Computed values

| formula | symmetry | case | method | remark | result | experiment |
|---|---|---|---|---|---|---|
| SeS3 | P1 | - | rev-vdW-DF2 | - | crystallographic density Dx 2.889 g/cm3; average nearest-neighbor distance 2.075 Å; average distance from Se to its 2 nearest neighbors 2.269 Å; average distance from S to its 2 nearest neighbors 2.157 Å | SeS3 (phase not stated): density = 2.44 g/cm³ |
| CsRb3K2As2 | P3m1 | Ge substitutional on As (Ge_As) (next to 1 Cs, 3 K and 7 Rb), 1/8 substitution | DFT-LDA | doubtful: it includes the strain energy of another functional's geometry | substitutional energy 1.98 eV | - |
| Cu6InSi | Pmm2 | neutral H at an interstitial site (H_i), 32-atom cell, chemical potentials of the pure elements | r²SCAN+D3(BJ)-ATM | - | formation enthalpy 0.76 eV | - |
| MoTlOI4 | C2 | 2D sheet, thickness of 2 layers | r²SCAN+rVV10 | not the ground state | E_vac − E_CBM 5.19 eV | - |
| RaFeTeO6 | P312 | neutral native Fe interstitial (Fe_i), 27-atom cell, chemical potentials of the pure elements | GGA-PBEsol | doubtful | formation enthalpy 2.82 eV | - |
| AlB2 | P6/mmm | Cu substitutional on Al (Cu_Al), 1/18 substitution | DFT-LDA | doubtful: it includes the strain energy of another functional's geometry | substitutional energy 0.76 eV | - |
| Ti8C5 | R-3m | Cl substitutional on C (Cl_C) (site 2 of 3), x_Cl = 20% | optB88-vdW | - | electronic density of states near the Fermi level (within about 0.4 eV) 0.556 states/eV per atom | - |
| (010)-oriented Sc5BiTe4 surface | Immm | film 11.7 angstroms in thickness | DFT-LDA | - | calculated band gap 0.00 eV | - |